AlIn$_{2}$P$_{3}$ (space group #8), (0 1 0) face, 12.2 Å slab; hybrid DFT (HSE06); theoretical band-gap energy 1.86 eV
Co3NiCu10 (space group C2); HISS (remark: doubtful: it includes the strain energy of another functional's geometry); alloy formation enthalpy from the Immm parent compounds Co$_{2}$Cu$_{5}$ and Ni$_{2}$Cu$_{5}$ -11.48 meV per atom
ordered Sn$_{0.5}$Ge$_{0.5}$ (space group #8), silicon incorporated on the germanium sublattice (Si$_\text{Ge}$) (site 4 of 4), substituted fraction x = 1/16; hybrid DFT (HSE06); near-Fermi-level density of states (DOS, window half-width ≈ 0.4 eV) 0.067 states/eV per atom
yttrium vanadate (space group #141), lutetium incorporated on the vanadium sublattice (Lu$_\text{V}$), substituted fraction x = 1/6; DFT (r2SCAN); a-axis length 7.138 Å; lattice parameter c 6.389 Å; mean distance between the dopant and its 4 nearest neighbours 2.061 Å; relative change in mean atomic volume 1.570 %
La$_{4}$Mg$_{3}$ (space group #10), neutral lanthanum vacancy defect (Vac$_\text{La}$) (14-fold site), 28 atoms per supercell; SCAN+rVV10; near-Fermi-level density of states (DOS, window half-width ≈ 0.4 eV) 1.188 states/eV per atom
Ga$_{3}$PtSr$_{3}$Ge$_{2}$ (space group #157), neutral platinum-on-gallium antisite (Pt$_\text{Ga}$), 27-atom supercell, referenced to the pure elements; SevenNet-l3i5 (machine-learned potential); defect formation energy -0.70 eV
BiSbS$_{2}$I$_{2}$ (space group #31), 2D form, thickness of 2 layers; DFT (LDA); electron effective mass m* 0.29 mₑ
LaAsS (space group #62); DFT-PBEsol; theoretical energy gap between occupied and unoccupied states 0.000 eV